We ran HSE06-D3(BJ)//r2SCAN+rVV10 on MoCl5 adsorbed on a full inhibitor layer of butylsilane (bound by SiH3(nBu) + H* → SiC4H11* + H2; 2.7 per nm²), less one molecule per cell, on non-crystalline Al2O3 with 7.2 surface OH groups per square nanometer (1.11 nm² periodic slab model) (remark: not checked against measurements; one patch of a glass that a learned potential made; the slab has a lower form) and found that its molecular adsorption energy (negative if bound) is -1.44 eV.
We ran r2SCAN-D4//ωB97X-D3(BJ) on the electron-attachment-induced cleavage of vapor-phase AsO2H into neutral As(O)H and the atomic oxygen anion (remark: not checked against measurements) and found that its thermochemical threshold energy at 0 K is 2.28 eV.
When an O atom (bonded to 2 Ga and 1 Zn; 2.91 Å from the defect) (the lower in coupling of 2 such) at an O vacancy holding one H (charge -1; as H on metal; the missing O was bonded to 1 Ga and 2 Zn; nearest metals Ga at 1.6 Å, Zn at 2.4 Å, Zn at 2.8 Å, Zn at 3.3 Å and Ga at 3.3 Å) in InGaZnO4 (amorphous, low density, 5.53 g/cm³) is calculated with r2SCAN (remark: such values missed their lab check; a learned potential made the glass; metals trap two of the electrons, and in HSE06 such forms are almost never as stable as charge +1), the quadrupole coupling C_Q of ¹⁷O is 5.08 MHz and the field-gradient asymmetry η is 0.70.
We ran B2GP-PLYP-D3(BJ)//ωB97X-D3(BJ) on the reaction HfCl3(NSi2H6)(g) → HfCl3(g) + NSi2H6(g) (remark: not checked against measurements) and found that its bond dissociation energy at 0 K is 5.24 eV.